compound, symmetry, theory, unscreened plasma energy of the conduction electrons [eV], first (lowest) plasmon energy [eV], Q_LSP (−ε′/ε″) at 633 nm, total solar absorptance of an opaque surface [%], light transmittance τ_v of a 10 nm layer [%], average interband dielectric loss factor ε″ over the 800–2500 nm band
BaYRh4, F-43m, r²SCAN, 4.27, 8.82, 0.63, 36, 29, 50